DFT results

When MoNb5CN5 [#156] is calculated with WC, the density of states within about 0.4 eV of the Fermi level is 0.265 states/eV per atom.
We ran PBEsol on PbBa4TeSe4 [#87] (in the Sr4PbTeSe4 lattice) and found that its static dielectric constant is 18.0.
When ScMnAsO [P4/nmm] (+0.5% biaxial strain in the (001) plane) is calculated with PBEsol (remark: without LO-TO splitting), the highest zone-center phonon frequency is 548 cm⁻¹.
We ran PBEsol on InPtAu2 [#139] and found that its density of states within about 0.2 eV of the Fermi level is 0.364 states/eV per atom, its mean Fermi velocity is 9.157 10⁵ m/s, its shear modulus (Hill average) is 26.06 GPa, its Young's modulus (Hill average) is 74.28 GPa, its elastic constant C11 is 201.1 GPa and its elastic constant C12 is 178.5 GPa.
When Al2B4N3P3 [#21] is calculated with PBEsol, the volume is 10.1 Å³ per atom.
When Al3GaYN5 [#44] is calculated with r2SCAN, the formation energy is -1.30 eV per atom.
We ran PBEsol on TiRuRhGe [F-43m] (on the lattice of MnRuRhGe) and found that its lowest optical phonon at the zone centre (negative if imaginary) is 136.6 cm⁻¹.
When SnAg4Sb [#123] is calculated with HSE06, the density of states within about 0.2 eV of the Fermi level is 0.295 states/eV per atom.